C₁₀H₁₂N₂O₈S₂ (P-1, No. 2), +2% equibiaxial strain in (001), other strain components zero | HSE06+D3 | mean nearest-neighbour distance: 1.180 Å | distance from hydrogen to the closest atom in its first coordination shell: 1.039 Å | distance from hydrogen to the furthest atom in its first coordination sphere: 1.082 Å
Ge8Bi2AsP3 (Pm) | HSE06 | computed band gap E_g: 0.00 eV